Computed values

KGdNiO3 (space group Cmcm, no. 63) by HSE → calculated band-gap energy 3.45 eV
uranyl metavanadate (UV2O8) (space group Pnma, no. 62) by r²SCAN → mean atoms-in-molecules (AIM) basin volume for U 14.5 Å³, mean atoms-in-molecules (AIM) basin volume for V 7.8 Å³, mean atoms-in-molecules (AIM) basin volume for O 17.7 Å³
SrMg2VF8 (space group Cmmm, no. 65) by r2SCAN+U → valence band edge splitting ΔEv between spin channels 4.59 eV, energy of the other spin channel's band edge above the conduction band minimum 0.17 eV
C23H16S (space group P-1, no. 2) by r2SCAN+SOC → spin splitting of the valence band 0.00 meV, spin-splitting parameter α of the valence band 0.00 eV Å, CB spin splitting 0.00 meV, k-linear conduction-band spin-splitting coefficient 0.00 eV Å
Y3NpPu2N6 (space group C2/m, no. 12) by r²SCAN → net spin moment 0.00 Bohr magnetons per atom
BaMnV2O8 (space group P-3, no. 147) by r2SCAN+U → 15 component of the elastic stiffness tensor in Voigt notation 1.8 GPa
LaAg3In2 (space group C2/m, no. 12) by r²SCAN → bare conduction-electron plasma energy Ep 3.35 eV, lowest principal unscreened plasma frequency 2.75 eV, lowest plasmon frequency 10.80 eV, plasmonic quality factor −ε1/ε2 at 633 nm 0.42, solar energy absorption of an opaque layer 37 %, visible light transmittance of a 10 nm film 24 %
barium hexafluoronickelate(IV) (BaNiF6) (space group R-3m, no. 166) by r2SCAN+U → mean atoms-in-molecules (AIM) basin volume for Ba 24.9 Å³, mean atoms-in-molecules (AIM) basin volume for Ni 5.9 Å³, mean atoms-in-molecules (AIM) basin volume for F 13.1 Å³
PdAs4 (space group P21/c, no. 14) by r²SCAN → imaginary part of the interband dielectric function at 0.5 eV 32, imaginary part of the interband dielectric function at 0.75 eV 20, imaginary part of the interband dielectric function at 1 eV 19, imaginary part of the interband dielectric function at 1.25 eV 16, imaginary part of the interband dielectric function at 1.5 eV 16, imaginary part of the interband dielectric function at 2 eV 13
LaNi2Ge (space group R-3m) by r²SCAN → resistivity–mean free path product along the worst axis 28.8 ×10⁻¹⁶ Ω m²
CsMoO3(IO3) (space group Pna21) by r²SCAN → energy above the convex hull 0.0 meV atom⁻¹, E_coh 4.24 eV per atom, crystal density 4.85 g/cm3, formation energy per atom including spin-orbit coupling -1.502 eV per atom
Ni4Fe4PdS8 (space group F-43m) by r²SCAN → 3d-projected electron count per Ni site in the occupied bands 8.8, occupied Ni 3d band center relative to the Fermi level -2.16 eV, 3d-projected electron count per Fe site in the occupied bands 6.5, occupied Fe 3d band center relative to the Fermi level -3.56 eV, 4d-projected electron count per Pd site in the occupied bands 9.0, occupied Pd 4d band center relative to the Fermi level -2.97 eV